Hf$_{2}$GaB (R3m) was studied in DFT (LDA), where its density of states within about 0.4 eV of the Fermi level equals 0.788 states/eV per atom.
Within DFT (PBEsol), Ni$_{2}$MnFe (P4/mmm) (1 + 1 superlattice) (remark: not the ground state) is found to have a density of 8.860 g/cm³, a mean distance to the nearest neighbour of 2.459 Å, a lattice constant a of 3.477 Å, a lattice constant c of 3.537 Å, a mean distance from Fe to its 12 nearest neighbours of 2.473 Å and a mean distance from Mn to its 12 nearest neighbours of 2.473 Å.
HfV2MoN2 (Imm2) was studied in RPA@r2SCAN, where its energy of formation equals -0.74 eV/atom.
Within vdW-DF-cx, Nb$_{5}$RuGe$_{2}$ (P$\bar{4}$m2) is found to have a density of states within about 0.4 eV of the Fermi level of 0.547 states/eV per atom.
Within hybrid DFT (HSE06), Rh$_{2}$PtAl$_{4}$ (R$\bar{3}$m) is found to have an energy of formation of -1.14 eV/atom.
ScTiCuAl$_{3}$ (P$\bar{6}$m2) (2 + 2 superlattice) was studied in hybrid DFT (HSE06), where its density of states within about 0.4 eV of the Fermi level equals 0.434 states/eV per atom.
Ba$_{2}$ZrNbO$_{6}$ (Pmma) (2 + 2 superlattice) was studied in PBEsol+DMFT, where its largest lasting moment of a d shell in the paramagnet equals 0.212 μB, its largest instantaneous moment of a d shell equals 1.481 μB and its mass enhancement of the quasiparticles equals 1.254.
PdPtNi$_{6}$ (P$\bar{3}$m1) (2 + 2 superlattice) was studied in DFT (PBEsol), where its density of states within about 0.4 eV of the Fermi level equals 1.668 states/eV per atom, its spin polarisation near the Fermi level equals -58.05 % and its largest spin moment on one atom equals 0.654 μB.